Calculated properties

crystal & symmetry & experimental value & theory & result \\
\hline
rock-salt lead(II) sulfide & - & electronic permittivity 17.2 (NaCl type, 300 K) & r2SCAN meta-GGA & ε∞ 14.36 \\
CaNbVO6 (calcium niobium vanadium oxide) & P1, #1 & - & r2SCAN meta-GGA & ε∞ 4.40 \\
Li2PbO3 (lithium metaplumbate) & C2/c, #15 & - & r2SCAN meta-GGA & ε∞ 4.85; wavenumber of the softest optical phonon 80 cm⁻¹; ω_max(Γ) with LO–TO splitting 682 cm⁻¹; frequency ω for in-phase motion of lithium and its periodic copies 308 cm⁻¹ \\
YSeCl & P2_1/m, #11 & - & r2SCAN meta-GGA & ε∞ 4.09 \\
Na3AlAs2 (sodium aluminum arsenide) & Ibam, #72 & - & r2SCAN meta-GGA & ε∞ 6.44 \\
rutile (titania) & - & electronic permittivity 7.3 (rutile, square of refractive index) & r2SCAN meta-GGA & ε∞ 7.00 \\
BaTaVO6 (barium tantalum vanadium oxide) & Pc, #7 & - & r2SCAN meta-GGA & ε∞ 4.89; lowest zone-center optical phonon frequency 56 cm⁻¹; ω_max(Γ) with LO–TO splitting 953 cm⁻¹; average frequency ω_avg of the polar lattice vibrations 105 cm⁻¹ \\
YBr3Cl2O4 & P-1, #2 & - & r2SCAN meta-GGA & ε∞ 4.55 \\
layered perovskite Ta2SrK2O7 & - & - & r2SCAN meta-GGA & ε∞ 3.84; lowest zone-center optical phonon frequency 67 cm⁻¹; ω_max(Γ) with LO–TO splitting 821 cm⁻¹ \\
wurtzite magnesium sulphide & P6_3mc, #186 & MgS (rock-salt, Fm-3m): electronic permittivity 5.11 & r2SCAN meta-GGA & ε∞ 3.76; lowest zone-center optical phonon frequency 92 cm⁻¹; ω_max(Γ) with LO–TO splitting 436 cm⁻¹; average frequency ω_avg of the polar lattice vibrations 333 cm⁻¹ \\
CsAuP & C2/m & - & r2SCAN meta-GGA & ε∞ 7.73 \\
monoclinic YLiO2 & - & - & HSE06 hybrid DFT & ε∞ 3.27; lowest zone-center optical phonon frequency 124 cm⁻¹; ω_max(Γ) with LO–TO splitting 725 cm⁻¹ \\